DFT results

a shorted capacitor of polar (Pca21) Hf0.5Zr0.5O2 (001) between Mo(110) electrodes, 8 cation planes thick, ordered alloy, bcc Mo strained to fit the film, abrupt single-domain model, polarization counted from cubic fluorite, with Al in place of the metal of the electrode's first plane at its top interface, polarized away from the top interface, at the interface that the polarization points away from | r2SCAN+rVV10 (remark: not checked against measurements; an electrode reconstructed) | interfacial Zr–Al contact density (Zr in the film, Al in the electrode) 8.8 per nm² | smallest interatomic separation between film-side Zr and electrode-side Al 2.97 Å | ⟨d⟩ of Zr(film)–Al(electrode) contacts 3.16 Å